Computed values

crystal	system	theory	remark	result
a-Ga2O3	Ga atom (neighbours O at 1.80, 1.84, 1.85 and 1.94 Å; nearest metal Ga at 2.96 Å; 2.4 Å from the defect) at interstitial H (charge +1; as a hydroxyl; nearest metals Ga at 2.3 Å, Ga at 2.4 Å, Ga at 2.4 Å, Ga at 2.5 Å and Ga at 2.9 Å)	r²SCAN	such values missed their lab check; a learned potential made the glass	⁷¹Ga QCC (C_Q) 29.8 MHz; EFG tensor asymmetry 0.37
amorphous InZnO_x (In/Zn = 2/1)	O atom (of a hydroxyl; neighbours Zn at 2.03 Å (which has 5 O), Zn at 2.05 Å (4 O), Zn at 2.18 Å (6 O); H at 0.971 Å; 0.97 Å from the defect) at interstitial H (charge -1; as a hydroxyl; nearest metals Zn at 2.4 Å, Zn at 2.5 Å, Zn at 2.5 Å, Zn at 2.6 Å and In at 3.0 Å)	r²SCAN	such values missed their lab check; a learned potential made the glass; it may ionize in a larger cell; metals trap two of the electrons, and in HSE06 such forms are almost never as stable as charge +1	¹⁷O quadrupolar coupling constant C_Q -5.70 MHz; EFG tensor asymmetry 0.49
polar orthorhombic (Pca21) ZrO2 with Mg on 3.12% of the cation sites and W on 3.12% of the cation sites	mechanically free, single SQS configuration Zr30MgWO64, uniform polarization flip, spacer layers turn polar and polar layers turn into spacers	LDA	not checked against measurements	energy of the switched state relative to the initial state, with the dopant sites unchanged -1.0 meV per formula unit; half the switched polarization along c 55.8 μC/cm²
amorphous In-Ga-Zn-O (In:Ga:Zn = 10:1:1)	O atom (bonded to 2 In and 1 Zn; to 3 In and 1 Zn without the defect; 3.35 Å from the defect) at interstitial H (charge -1; as a hydroxyl; nearest metals Ga at 2.4 Å, In at 2.6 Å, In at 2.7 Å, In at 2.7 Å and In at 3.2 Å)	r²SCAN	not checked against measurements; a learned potential made the glass; metals trap two of the electrons, and in HSE06 such forms are almost never as stable as charge +1; includes a lasting rearrangement of the glass; without the cell's charged background, about 0.2 eV higher per unit of positive charge; with the core hole its sign may differ	initial-state O 1s core-level shift (CLS) from the mean O binding energy in the defect-free film -0.18 eV; initial-state contribution to the O 1s binding energy shift, referenced to the same atom with no defect present 0.08 eV
P_In point defect close to the Al2O3/InP(001) interface, In-terminated on the InP side	8.6 Å into the InP from interface 2, the lower cation-terminated (001) face of InP against Al2O3, at a site bonded to 4 P	HSE06	one site in one model; one charge is only metastable; this method missed its lab check	ε(0/-1) − E_VBM, InP 1.71 eV; E_CBM(InP) − ε(0/-1) -0.39 eV; Fermi level above the amorphous Al2O3 VBM at which charge states 0 and -1 have equal formation energy 2.94 eV; trap level (0/-1) below E_C of a-Al2O3 2.49 eV
amorphous In-Ga-Zn-O (In:Ga:Zn = 5:1:6)	O atom (bonded to 1 In and 3 Zn; 3.94 Å from the defect) at interstitial H (charge -1; as H on metal; nearest metals Zn at 1.6 Å, In at 2.0 Å, Zn at 2.4 Å, Zn at 2.6 Å and Zn at 3.2 Å)	r²SCAN	such values missed their lab check; a learned potential made the glass; usually not the lowest form at this charge; includes a lasting rearrangement of the glass	¹⁷O quadrupolar coupling constant C_Q 2.49 MHz; EFG tensor asymmetry 0.45
Cl-modified TiN(100) (1.4 Cl nm⁻² added to the bare surface)	recoil ejection of TiCl from the surface, 0.71 nm² cell, 0 K, one simulation of a 8.739 eV kick along the outward normal to the whole TiCl unit, which is anchored by 5 Ti-N bonds and whose Ti sits 2.35 Å below the top atom	r2SCAN molecular dynamics	-	ΔE_pot(t = 153.86 fs) 7.73 eV; ΔE_pot(t = 201.58 fs) 7.54 eV
an Al vacancy near the interface of SiO2 on the polar faces of Al0.25Ga0.75N	3.9 Å into the Al0.25Ga0.75N from interface 2, the N face, (000-1), of Al0.25Ga0.75N against SiO2, at a site bonded to 4 N	HSE06	one site in one model; not converged with the cell's size; an unsure charge correction; this method missed its lab check	trap energy E_T − E_v in Al0.25Ga0.75N band-edge reference, vertical transition -2 → -3 2.93 eV; reorganization energy in the final charge state, q = -2 → -3 0.82 eV; trap energy E_T − E_v in Al0.25Ga0.75N band-edge reference, vertical transition -3 → -2 1.48 eV; reorganization energy in the final charge state, q = -3 → -2 0.64 eV; ΔQ = (Σ m_i ΔR_i²)^½ between charge states -2 and -3 2.2 amu^½ Å